Simulation summary

Formula & Symmetry & Case & Method & Remark & Result \\
\hline
magnesium vanadium oxide (MgVO$_3$) & Cmcm & +0.8% isotropic strain within the (100) plane & CAM-B3LYP & - & calculated band gap 7.6 eV \\
Ta$_5$Fe intermetallic & P4/mmm & - & MACE-MPA-0 (machine-learned potential) & - & lowest q = 0 optical phonon frequency ν$_{opt}$ (minus sign if imaginary) 58.11 cm^-1 \\
tungsten arsenide (W$_3$As$_4$) & I4/mmm & in the unit cell of W$_3$Si$_4$ & HISS+SOC & - & calculated band gap 0.0 eV \\
titanium tantalum carbide (TiTa$_2$C) & Cmmm & - & DFT (PBEsol) & - & E$_{form}$ -0.4 eV per atom \\
VNi$_2$Ga intermetallic & P4/mmm & - & MACE-MPA-0 (machine-learned potential) & without LO-TO splitting & ω$_{max}$(Γ) 225 cm^-1 \\
AuAg intermetallic & P4/nmm & - & WC & doubtful: it includes the strain energy of another functional's geometry & energy difference ΔE with respect to the P21/m phase 41.20 meV atom⁻¹ \\
Li$_2$TeCl$_6$ & P$\bar{3}$1c & - & HSE12 & doubtful: it includes the strain energy of another functional's geometry & energy measured from that of the P$\bar{3}$1m ordering with an unlike-pair fraction of 67% -0.467 meV atom⁻¹ \\
VReSe$_3$Te & Pm & -2% isotropic strain within the (001) plane & r2SCAN+D3(BJ) & - & N(E) within ~0.2 eV of E$_F$ 0.294 states/eV per atom; ΔE vs. the undeformed cell 10.20 meV atom⁻¹; average in-plane normal stress (+ tensile, − compressive) -3.968 GPa \\
SrPbGe2O6 & Fm-3m & -0.75% uniaxial strain along [111] & vdW-DF3-opt2 & - & atomic volume 11 Å3/atom \\
Ca2Ti2SnO8 & C2/m & - & hybrid DFT (HSE06) & - & unit-cell parameter a 11.27 angstrom; lattice constant b 6.084 angstrom; c lattice constant 5.231 angstrom; ρ 4.199 g/cm³; nearest-neighbor distance averaged over all atoms 2.005 angstrom; angle between the a and c axes of the conventional cell 111.3 ° \\
TiMoNiRu$_5$ intermetallic & Pmm2 & - & TPSS & doubtful: it includes the strain energy of another functional's geometry & E$_{form}$ -0.1 eV per atom \\
CO2 & Pbcn & - & MACE-MPA-0 (machine-learned potential) & doubtful: it includes the strain energy of another functional's geometry & E$_{form}$ -1.5 eV per atom \\
iron silver copper oxide (FeAg$_2$CuO$_4$) & P2/m & - & DFT (PBEsol) & - & net magnetic moment μ 0.1 μ_B/atom \\
CHN5O3 & Cc & -2.4% uniaxial strain along [001] & r2SCAN+D3(BJ) & doubtful & hole effective mass m$_h$* harmonically averaged over directions 3.988 mₑ \\
titanium molybdenum carbide (Ti$_2$Mo$_2$C$_3$) & R$\bar{3}$m & in the unit cell of Zr$_2$Mo$_2$C$_3$ & hybrid DFT (HSE06) & - & calculated band gap 0.0 eV \\
Ti$_2$WSi$_3$C$_6$ & P3m1 & in the unit cell of Hf$_2$WSi$_3$C$_6$ & SCAN & - & N(E) within ~0.4 eV of E$_F$ 0.226 states/eV per atom \\